Computed values

O vacancy in low-density a-InGaZnO4 (density 5.53 g/cm³) by HSE06 (remark: a learned potential made the glass; probably too shallow; leaves out levels buried in the valence band; some of its traps are shallow in r2SCAN, and may ionise in a larger cell) => standard deviation over sites of the occupied Kohn-Sham defect level, charge 0 0.36 eV
H-occupied O vacancy in amorphous In-Zn oxide with In:Zn = 1:5 by r2SCAN (remark: a learned potential made the glass; not checked against measurements; leaves out levels buried in the valence band; some of its traps are shallow in r2SCAN, and may ionise in a larger cell) => standard deviation over sites of the occupied Kohn-Sham defect level, charge -1 0.26 eV
V_O in a-Ga-Zn-O (Ga:Zn = 1:2) by HISS (remark: a learned potential made the glass; leaves out levels buried in the valence band) => standard deviation over sites of the occupied Kohn-Sham defect level, charge 0 0.40 eV
interstitial H in amorphous In-Ga-Zn oxide (In:Ga:Zn = 2:3:1) by HISS (remark: a learned potential made the glass; not checked against measurements; leaves out levels buried in the valence band; some of its traps are shallow in r2SCAN, and may ionise in a larger cell) => standard deviation over sites of the filled Kohn-Sham defect level (charge -1, as a hydroxyl beside two trapped electrons) 0.69 eV
oxygen vacancy (V_O) in amorphous indium gallium zinc oxide with In:Ga:Zn = 2:1:1 by HISS (remark: a learned potential made the glass; leaves out levels buried in the valence band; some of its traps are shallow in r2SCAN, and may ionise in a larger cell) => standard deviation over sites of the occupied Kohn-Sham defect level, charge 0 0.43 eV
H-occupied O vacancy in amorphous In-Ga oxide with In:Ga = 2:1 by HISS (remark: a learned potential made the glass; not checked against measurements; leaves out levels buried in the valence band; some of its traps are shallow in r2SCAN, and may ionise in a larger cell) => standard deviation over sites of the occupied Kohn-Sham defect level, charge -1 0.45 eV
O vacancy filled by one H in amorphous In-Ga-Zn oxide, In:Ga:Zn atomic ratio 4:1:1 by HSE06 (remark: a learned potential made the glass; not checked against measurements; leaves out levels buried in the valence band; some of its traps are shallow in r2SCAN, and may ionise in a larger cell) => standard deviation over sites of the occupied Kohn-Sham defect level, charge -1 0.35 eV
V_O in a-In-Zn-O (In:Zn = 1:2) by HSE06 (remark: a learned potential made the glass; probably too shallow; leaves out levels buried in the valence band; some of its traps are shallow in r2SCAN, and may ionise in a larger cell) => standard deviation over sites of the occupied Kohn-Sham defect level, charge 0 0.38 eV
oxygen vacancy (V_O) in amorphous indium gallium zinc oxide with In:Ga:Zn = 3:1:2 by DD-PBE0 (remark: a learned potential made the glass; may be too deep; leaves out levels buried in the valence band; some of its traps are shallow in r2SCAN, and may ionise in a larger cell) => standard deviation over sites of the occupied Kohn-Sham defect level, charge 0 0.42 eV
O vacancy filled by one H in amorphous In-Ga-Zn oxide, In:Ga:Zn atomic ratio 3:2:1 by DD-PBE0 (remark: a learned potential made the glass; not checked against measurements; leaves out levels buried in the valence band; some of its traps are shallow in r2SCAN, and may ionise in a larger cell) => standard deviation over sites of the occupied Kohn-Sham defect level, charge -1 0.43 eV
V_O in a-In-Ga-O (In:Ga = 1:1) by DD-PBE0 (remark: a learned potential made the glass; may be too deep; leaves out levels buried in the valence band; some of its traps are shallow in r2SCAN, and may ionise in a larger cell) => standard deviation over sites of the occupied Kohn-Sham defect level, charge 0 0.46 eV
oxygen vacancy (V_O) in amorphous indium gallium zinc oxide with In:Ga:Zn = 1:1:2 by r2SCAN (remark: a learned potential made the glass; probably too shallow; leaves out levels buried in the valence band; some of its traps are shallow in r2SCAN, and may ionise in a larger cell) => standard deviation over sites of the occupied Kohn-Sham defect level, charge 0 0.28 eV
O vacancy filled by one H in amorphous In-Ga-Zn oxide, In:Ga:Zn atomic ratio 10:1:1 by DD-PBE0 (remark: a learned potential made the glass; not checked against measurements; leaves out levels buried in the valence band; some of its traps are shallow in r2SCAN, and may ionise in a larger cell) => standard deviation over sites of the occupied Kohn-Sham defect level, charge -1 0.31 eV
an O vacancy in amorphous In-Ga-Zn oxide (In:Ga:Zn = 1:4:1) by HISS (remark: a learned potential made the glass; leaves out levels buried in the valence band; some of its traps are shallow in r2SCAN, and may ionise in a larger cell) => standard deviation over sites of the occupied Kohn-Sham defect level, charge 0 0.50 eV